At the ωB97M-V/SMD//B3LYP-D4 level, the hydrolytic splitting of the Ge–Ge bond of the Ge model cluster Ge(GeH3)(OH)2-GeH3 in water with the help of H3PO4 (extra explicit H2O: 3, etchant: 1 mol/L, pathway: direct, no adduct) (remark: this method missed its lab check; ωB97M-V's barriers for Ge and SiGe are far above those from measured etch rates) shows a ΔG‡ component at 25 °C from the electronic energy in vacuum of 72.6 kJ/mol, a solvation part of ΔG_act (continuum model, T = 25 °C) of 21.2 kJ/mol, a ZPE contribution to ΔG‡ at 25 °C of -9.8 kJ/mol, a thermal enthalpy component of the free energy barrier at 25 °C of -3.1 kJ/mol and an entropy term (-TΔS) of the free energy barrier at 25 °C of 62.1 kJ/mol. According to detailed balance with unit sticking on optB88-vdW//rev-vdW-DF2, AlH2(hexafluoroacetylacetonato) on the (0001) surface of ruthenium (hfac: hexafluoroacetylacetonate) (remark: the same calculation in rev-vdW-DF2 missed its lab check on binding energies; some starts fell apart, so it may be short-lived) has a base-10 logarithm of the desorption rate constant in s⁻¹ at 200 °C of -20.1, a base-10 logarithm of the desorption rate constant in s⁻¹ at 300 °C of -13.2 and a base-10 logarithm of the desorption rate constant in s⁻¹ at 400 °C of -8.5. According to CCSD(T)//PBE0-D3(BJ), the gas-phase reaction GeMe3(NHEt) → GeMe3 + NHEt (remark: not checked against measurements) has a bond-breaking enthalpy at 298 K of 348.8 kJ/mol. At the optB86b-vdW level, two-layer PtSe2 with antiparallel alignment and atomic planes ordered AbC AcB from bottom to top (with +4% biaxial strain applied, stacking notation starts at the bottom, capitals mark anions) (remark: not checked against measurements) shows an electrostatic potential difference (vacuum above minus vacuum below) of 78.7 mV, an interlayer shear mode (SM) frequency for rigid layers of 18.5 cm-1, a layer-breathing mode (LBM) frequency for rigid layers of 30.8 cm-1 and an average electrostatic potential at the top-layer atoms relative to the bottom-layer atoms of 64.5 mV. At the r2SCAN-D4//PBE0-D3(BJ) level, the gas-phase reaction Cr(acac)3 + H2O → Cr(OH)(acac)2 + Hacac (acac: acetylacetonato) (remark: not checked against measurements; the saddle lies below the separated products; the barrier from the reactants' complex may be much higher) shows a ΔH‡ (298 K), one step, relative to separated reactants of 90.7 kJ/mol. According to r2SCAN molecular dynamics, the recoil ejection of O from the surface of bare α-Al2O3(0001) (1.37 nm² slab at 0 K, O launched at 14.14 eV along the outward normal from 0.14 Å below the top atom, 3 bonds to substrate Al, single run) has a potential energy change at 39.6 fs of 8.79 eV, a potential energy change at 47.93 fs of 9.71 eV, a potential energy change at 58.55 fs of 10.52 eV, a potential energy change at 69.98 fs of 10.71 eV and a potential energy change at 81.94 fs of 10.68 eV. According to r2SCAN + Landauer transport, interstitial C at the asymmetric 61.9° grain boundary (1 -5 5)/(-7 -1 1) (Σ17) in bcc Mo (site ranked 27 of 64 from the most stable by a learned potential, 0.71 solute atoms per nm²) (remark: this method missed its lab check on pure metals' clean boundaries) has an added area-specific resistance vs. the undoped boundary of -0.011 fΩ m², an areal resistance of 0.941 fΩ m², a 1 − T̄ for electrons incident from the (1 -5 5) grain (T̄ = mean transmission probability) of 51.8 %, a 1 − T̄ for electrons incident from the (-7 -1 1) grain (T̄ = mean transmission probability) of 54.4 % and an areal Landauer conductance of 0.5642 ×10¹⁵ S/m². At the r2SCAN level, F_i in InGaZnO4 (P2/m, #10) (ordered-cation model, N↑ − N↓ equivalent to 1 μB at q = 0 and 0 μB at q = -1) (remark: from an extrapolated curve; such values missed their lab check) shows a Franck–Condon relaxation energy in charge state 0 after a vertical transition from charge state -1 of 0.94 eV and a Huang–Rhys factor in charge state 0, starting from the geometry of charge state -1 of 45. At the LAK + Landauer transport level, the (121) twin boundary in C54 TiSi2 (with a the shortest axis and c the longest) (remark: the same calculation in r2SCAN missed its lab check on pure metals' clean boundaries) shows an areal resistance of 2.11 fΩ m², a ⟨R⟩, average electron reflection probability of 57.3 % and an areal Landauer conductance of 0.2721 ×10¹⁵ S/m². At the B3LYP-D4/C-PCM level, the intermediate in the aqueous cleavage of the Ge-Ge bond of GeH3-GeH3 (a cluster model of germanium) by water (3 further explicit waters, in pure water, direct path with no adduct; at this point: with the bond broken and a new group on the center) shows a r(Ge–Ge_leaving) of 4.256 Å, a new Ge–O bond length of 1.885 Å and a bond angle between the newly attached and departing groups of 42 °. According to B2GP-PLYP-D3(BJ)//ωB97X-D3(BJ), gaseous MoCl2(CO)⁺ (quartet, cation of: carbonyldichloromolybdenum) (remark: the doublet is spin-contaminated, so the true gap may differ much) has an electronic spin-state splitting E_doublet − E_quartet of 0.34 eV. At the a collision-limit estimate on r2SCAN-D4//PBE0-D3(BJ) with Lindemann falloff level, the gas-phase reaction MoOI3 → MoOI2 + I (remark: not checked against measurements) shows a lg(k_upper / s⁻¹) at 300 °C, 100 Pa of N2 of -5.7. According to rev-vdW-DF2 on r2SCAN+rVV10 geometries, one Sb atom on free-standing monolayer 1H-MoS2 with a 21.8° tilt boundary of pentagons and heptagons, with S-S bonds (remark: not checked against measurements) has a trans-sheet penetration energy barrier measured from the as-landed position of 1.11 eV. At the r2SCAN ΔSCF on r2SCAN+rVV10 geometries level, a surface Ni atom (bonded to H and 5 Si, and to Si of the adsorbate; 0.2 Å above the adsorbate-free surface's top heavy atom) beside reacted SiH3Cl (split into SiH3 (on Ni and Si) and Cl (on Si)) on clean NiSi(010) (Pnma setting, b the shortest axis) (adsorbate coverage of 0.89 per nm²) (remark: its lab check passed, but had no case like this; the thin slab distorts; the surface is metastable, as it has a lower form; other products may be lower) shows a Ni 2p3/2 BE shift from the substrate signal of -0.56 eV, an initial-state contribution to the Ni 2p3/2 core-level shift relative to the substrate peak of -0.35 eV and a final-state component of the Ni 2p3/2 CLS (referenced to the substrate line) of -0.21 eV. According to scalar-relativistic LDA, an isolated pair of neutral Si and Lu atoms (lowest electronic state found, relative to the separate atoms) (remark: not checked against measurements) has an energy relative to the separated atoms at R = 0.25 Å of 9371.0 eV, an energy relative to the separated atoms at R = 0.3 Å of 5928.5 eV, an energy relative to the separated atoms at R = 0.35 Å of 3942.9 eV, an energy relative to the separated atoms at R = 0.4 Å of 2734.3 eV, an energy relative to the separated atoms at R = 0.45 Å of 1949.4 eV and an energy relative to the separated atoms at R = 0.5 Å of 1410.1 eV. According to HSE06, Ge_Hf in ordered Hf0.5Zr0.5O2 (Pc, #7) (polar orthorhombic phase, Hf and Zr in alternate (001) planes, charge +1, spin 1/2, about C1 symmetry, nucleus: Zr with 7 O at 2.01 to 2.39 Å, 2.39 Å from the atom with the most spin) (remark: the isotropic part is numerically unsure by about 3 MHz; the isotropic part lacks core polarization) has a ⁹¹Zr Fermi contact term A_iso of 3.94 MHz.